Calculated properties

| crystal | case | functional | remark | Cr–As interatomic distance (3 closest As neighbours) [Å] | distance between Cr and its 4th closest As neighbour [Å] |
|---|---|---|---|---|---|
| gallium(III) arsenide | Cr atom occupying a Ga lattice site, net charge: -1, number of unpaired electrons: 4 | r2SCAN | rough, as its electronic state depends on the k-points | 2.47 | 2.48 |